First-principles data

Compound	System	Functional	Remark	Result
Cu(111) (clean surface)	reaction Ru(C6H6)(chd) → C12H13Ru* + H* (by C-H scission; Ru(C6H6)(chd) = (benzene)(1,3-cyclohexadiene)ruthenium) at a full inhibitor layer of aniline (bound by aniline → C6H6N* + ½ H2; 5.4 per nm²), less one molecule per cell,, surface cell area 1.48 nm², p = 10 Pa	transition-state theory on r2SCAN+rVV10	not checked against measurements; a higher saddle may lie on the way; a surface atom is drawn up, over an unknown barrier; an unconfirmed saddle; with estimated vibrations	log10 of the reverse rate constant in s⁻¹ (250 °C) 8.3
distorted bare cubic TaN(100) surface	reaction MoO2Cl2 → MoO2Cl* + Cl* at a full inhibitor layer of bis(dimethylamino)dimethylsilane (bound by SiMe2(NMe2)2 → SiC4H12N* + C2H6N*; 1.3 per nm²), less one molecule per cell,, surface cell area 1.54 nm², p = 10 Pa	transition-state theory on r2SCAN+rVV10	not checked against measurements; other bonds change too; the ideal slab's distortion is peculiar to this cell; with estimated vibrations	log10 of the reverse rate constant in s⁻¹ (400 °C) 4.2
bare TiN(100) surface	reaction MoCl5 → MoCl4* + Cl* at a full inhibitor layer of phenol (bound by phenol → C6H5O* + ½ H2; 5.6 per nm²), less one molecule per cell,, surface cell area 1.78 nm², p = 10 Pa	transition-state theory on optB88-vdW//r2SCAN+rVV10	not checked against measurements; each molecule is taken to wait as the bound ion; from a constrained structure, not a true saddle; the top may be a constrained point on the way into the layer; with estimated vibrations	log10 of the reverse rate constant in s⁻¹ (400 °C) -9.8; log10 of the reaction probability per collision (400 °C) -8.4
amorphous Si3N4 with surface densities of 4.3 NH2 and 4.3 NH per nm²	reaction N-H* + Mn(iPr-amd)2 → N-Mn(iPr-amd)* + HiPr-amd (Mn(iPr-amd)2 = bis(N,N'-diisopropylacetamidinato)manganese), surface cell area 2.33 nm², p = 10 Pa	transition-state theory on rev-vdW-DF2//r2SCAN+rVV10	this method missed its lab check on sticking probabilities; a higher saddle may lie on the way; its edge-sharing tetrahedra may be unusually reactive; one patch of a glass that a learned potential made; the slab has a lower form	log10 of the reverse rate constant in s⁻¹ (250 °C) 11.7; log10 of the reaction probability per collision (250 °C) -2.6
W(110) (clean surface)	reaction C7H18NSi* → CH2* + C6H16NSi* at a full inhibitor layer of (diethylamino)trimethylsilane (bound by SiMe3(NEt2) → SiC7H18N* + ½ H2; 2.0 per nm²), in-plane cell area 1.48 nm²	transition-state theory on r2SCAN+rVV10	this method missed its lab check on layers' densities and losses; the products may lie far above their lowest places; with estimated vibrations	log10 of the reverse rate constant in s⁻¹ (250 °C) 6.7
Cu2O(100) with 5.6 bridging OH per nm² (a model of copper's native oxide), carrying the product of O-H* + CoCp2 → O-Co(C5H5)* + CpH	reaction Co(C5H5)* + H2 → CoH* + CpH, surface cell area 1.43 nm², p = 10 Pa	transition-state theory on HSE06-D3(BJ)//r2SCAN+rVV10	not checked against measurements; a spin crossing wasn't calculated; the precursor's own reaction is doubtful	log10 of the reverse rate constant in s⁻¹ (250 °C) 10.9; log10 of the reaction probability per collision (250 °C) -16.6
wurtzite CoO(0001) with 5.7 bridging OH per nm² (a model of native cobalt oxide)	reaction O-H* + Ru(tmm)(CO)3 → O-Ru(CO)3(tmm·H)* (Ru(tmm)(CO)3 = tricarbonyl(trimethylenemethane)ruthenium) at a full inhibitor layer of butylphosphonic acid (bound by BuPO3H2 → PC4H10O3* + H*; 2.8 per nm²), surface cell area 1.40 nm², p = 10 Pa	transition-state theory on r2SCAN+rVV10	not checked against measurements; a higher saddle may lie on the way; a product has no bond to the surface, and might desorb; a surface atom is drawn up, over an unknown barrier; an unconfirmed saddle; other bonds change too; the true top may be higher; with estimated vibrations	log10 of the reverse rate constant in s⁻¹ (250 °C) 6.5
hydroxylated monoclinic ZrO2(-111), with 4.5 bridging OH per nm², carrying the product of O-H* + Ru(dmpd)2 → O-Ru(dmpd)* + Hdmpd	reaction Ru(dmpd)* + H2 → RuH(dmpd)* + H* (with that H on an atom that held the fragment), 1.33 nm² cell, gas at 10 Pa	transition-state theory on r2SCAN+rVV10	not checked against measurements; the precursor's own reaction is doubtful	log10 of the reverse rate constant in s⁻¹ (250 °C) 6.0
amorphous MoO3 slab with a surface OH density of 4.1 per nm², modeling the native oxide on molybdenum	reaction Ru(tmm)(CO)3 → Ru(tmm)(CO)2* + CO (Ru(tmm)(CO)3 = tricarbonyl(trimethylenemethane)ruthenium) at a full inhibitor layer of pyridine (bound by pyridine → C5H4N* + H*; 2.0 per nm²), surface cell area 1.46 nm², p = 10 Pa	transition-state theory on optB88-vdW//r2SCAN+rVV10	not checked against measurements; its electronic state is in doubt; one patch of a glass that a learned potential made; with estimated vibrations	log10 of the reverse rate constant in s⁻¹ (250 °C) 9.3; Arrhenius activation energy of desorption of the gaseous product (250 °C) 0.34 eV; log10 of the rate constant of desorption of the gaseous product in s⁻¹ (250 °C) 10.9; log10 of the reaction probability per collision (250 °C) -10.0
amorphous Al2O3 with 7.2 OH per 100 Å² of surface	reaction O-H* + Ru(C6H6)(chd) → O-Ru(C6H6)(chd·H)* (Ru(C6H6)(chd) = (benzene)(1,3-cyclohexadiene)ruthenium), surface cell area 1.11 nm², p = 10 Pa	transition-state theory on HSE06-D3(BJ)//r2SCAN+rVV10	r2SCAN+rVV10 missed its lab check on sticking probabilities; a lower path may exist; one patch of a glass that a learned potential made; other bonds change too; the slab has a lower form	log10 of the reverse rate constant in s⁻¹ (250 °C) 3.6
bare Mo(110)	reaction CoCp2 → C10H9Co* + H* (by C-H scission; CoCp2 = bis(cyclopentadienyl)cobalt), 1.12 nm² cell, gas at 10 Pa	transition-state theory on rev-vdW-DF2//r2SCAN+rVV10	this method missed its lab check on sticking probabilities; crowded by its periodic images	log10 of the reverse rate constant in s⁻¹ (250 °C) 4.2; log10 of the reaction probability per collision (250 °C) 0.0
Ru(0001) (clean surface)	reaction HfCl4 → HfCl4* (between the inhibitors) at a full inhibitor layer of (dimethylamino)dimethyl(octyl)silane (bound by SiMe2(nOct)(NMe2) → SiC12H28N* + ½ H2; 1.9 per nm²), less one molecule per cell,, surface cell area 1.57 nm², p = 10 Pa	transition-state theory on r2SCAN+rVV10	not checked against measurements; from a constrained structure, not a true saddle; the inhibitors move aside, over an unknown barrier; the reference layer relaxed to a lower form; the top may be a constrained point on the way into the layer; with estimated vibrations	log10 of the reverse rate constant in s⁻¹ (250 °C) -9.8; log10 of the reaction probability per collision (250 °C) 0.0
Pt(111) (clean surface)	reaction Hf(NMe2)4 → C8H23HfN4* + H* (by C-H scission; Hf(NMe2)4 = tetrakis(dimethylamido)hafnium) at a full inhibitor layer of butanal (bound by butanal → C4H7O* + ½ H2; 5.4 per nm²), surface cell area 1.67 nm², p = 10 Pa	transition-state theory on r2SCAN+rVV10	not checked against measurements; a product has no bond to the surface, and might desorb; an unconfirmed saddle; the inhibitors move aside, over an unknown barrier; the reference layer relaxed to a lower form; with estimated vibrations	log10 of the reverse rate constant in s⁻¹ (250 °C) 7.5
pristine C54-TiSi2(001)	reaction Ru(EtCp)(dmpd) → Ru(EtCp)* + dmpd* (Ru(EtCp)(dmpd) = (2,4-dimethylpentadienyl)(ethylcyclopentadienyl)ruthenium), surface cell area 1.57 nm², p = 10 Pa	transition-state theory on r2SCAN+rVV10	this method missed its lab check on sticking probabilities; a higher saddle may lie on the way; the saddle may be that of another motion; the slab has a lower form	log10 of the reverse rate constant in s⁻¹ (250 °C) 2.2; log10 of the reaction probability per collision (250 °C) 0.0
hydroxylated hexagonal La2O3(0001), with 10.0 OH per nm²	reaction Ru(tmm)(CO)3 → RuC7H6O3* (in which the surface's O-H bond parts; Ru(tmm)(CO)3 = tricarbonyl(trimethylenemethane)ruthenium) at a full inhibitor layer of butanethiol (bound by BuSH + OH* → C4H9S* + H2O; 5.8 per nm²), less one molecule per cell,, 1.20 nm² cell, gas at 10 Pa	transition-state theory on rev-vdW-DF2//r2SCAN+rVV10	not checked against measurements; a higher saddle may lie on the way; an unconfirmed saddle; other bonds change too; the slab has a lower form; the surface has many forms, and lower ones may exist; with estimated vibrations	log10 of the reverse rate constant in s⁻¹ (250 °C) 11.1
amorphous HfO2 with 6.7 OH per nm²	reaction [C4H10O3P]H* + HfI4 → [C4H10O3P]HfI3* + HI at a full inhibitor layer of butylphosphonic acid (bound by BuPO3H2 + OH* → PC4H10O3* + H2O; 3.3 per nm²), 1.19 nm² cell, gas at 10 Pa	transition-state theory on HSE06-D3(BJ)//r2SCAN+rVV10	not checked against measurements; from a constrained structure, not a true saddle; one patch of a glass that a learned potential made; the top may be a constrained point on the way into the layer; with estimated vibrations	log10 of the reverse rate constant in s⁻¹ (250 °C) 5.4
amorphous WO3 with 4.1 OH per nm² (a model of tungsten's native oxide), carrying the product of Ru(PhEt)(Et-chd) → Ru(PhEt)* + Et-chd	reaction Ru(PhEt)* + H2 → RuH(PhEt)* + H* (with that H on an atom that held the fragment), surface cell area 1.46 nm², p = 10 Pa	transition-state theory on rev-vdW-DF2//r2SCAN+rVV10	not checked against measurements; a lower path may exist; one patch of a glass that a learned potential made; the precursor's own reaction is doubtful	log10 of the reverse rate constant in s⁻¹ (250 °C) 9.7
amorphous InGaZnO4 with 6.9 OH per 100 Å² of surface	reaction O-H* + Ru(EtCp)2 → O-Ru(EtCp)* + EtCpH (Ru(EtCp)2 = bis(ethylcyclopentadienyl)ruthenium) at a full inhibitor layer of aniline (bound by aniline + OH* → C6H6N* + H2O; 4.3 per nm²), less one molecule per cell,, surface cell area 1.16 nm², p = 10 Pa	transition-state theory on rev-vdW-DF2//r2SCAN+rVV10	not checked against measurements; a spectator ligand has slipped on or left its metal; an upper limit; from a constrained structure, not a true saddle; one patch of a glass that a learned potential made; the slab has a lower form; with estimated vibrations	log10 of the reverse rate constant in s⁻¹ (250 °C) 11.9; log10 of the reaction probability per collision (250 °C) -31.9
bare NiAl(110) surface	reaction C4H9S* → C4H9* + S* at a full inhibitor layer of butanethiol (bound by BuSH → C4H9S* + ½ H2; 6.5 per nm²), in-plane cell area 0.92 nm²	transition-state theory on optB88-vdW//r2SCAN+rVV10	r2SCAN+rVV10 missed its lab check on layers' densities and losses; the products may lie far above their lowest places; with estimated vibrations	log10 of the reverse rate constant in s⁻¹ (250 °C) 9.2
pristine NiSi(010) in the Pnma setting, where b is the smallest lattice parameter	reaction Ru(EtCp)2 → Ru(EtCp)* + EtCp* (Ru(EtCp)2 = bis(ethylcyclopentadienyl)ruthenium) at a full inhibitor layer of aniline (bound by aniline → C6H6N* + H*; 2.7 per nm²), less one molecule per cell,, surface cell area 1.13 nm², p = 10 Pa	transition-state theory on rev-vdW-DF2//r2SCAN+rVV10	not checked against measurements; from a constrained structure, not a true saddle; the slab has a lower form; with estimated vibrations	log10 of the reverse rate constant in s⁻¹ (250 °C) -2.9; log10 of the reaction probability per collision (250 °C) -8.0
amorphous SiO2 with 4.1 OH per 100 Å² of surface	reaction O-H* + Ru(acac)2(CO)2 → O-Ru(acac)(CO)2* + Hacac (Ru(acac)2(CO)2 = bis(acetylacetonato)dicarbonylruthenium) at a full inhibitor layer of (dimethylamino)trimethylsilane (bound by SiMe3(NMe2) + H* → SiC3H9* + C2H7N; 2.8 per nm²), less one molecule per cell,, surface cell area 1.45 nm², p = 10 Pa	transition-state theory on optB88-vdW//r2SCAN+rVV10	not checked against measurements; from a constrained structure, not a true saddle; one patch of a glass that a learned potential made; the slab has a lower form; the top may be a constrained point on the way into the layer; with estimated vibrations	log10 of the reverse rate constant in s⁻¹ (250 °C) 11.2; log10 of the reaction probability per collision (250 °C) -8.7
H-terminated Si0.5Ge0.5(100)-(2×1) (one H per dimer atom)	reaction Si-H* + MoF6 → Si-F* + MoHF5, surface cell area 1.22 nm², p = 10 Pa	transition-state theory on optB88-vdW//r2SCAN+rVV10	r2SCAN+rVV10 missed its lab check on sticking probabilities; one random arrangement of the alloy; the path was followed in a higher electronic state	log10 of the reverse rate constant in s⁻¹ (250 °C) 8.6; log10 of the reaction probability per collision (250 °C) -6.7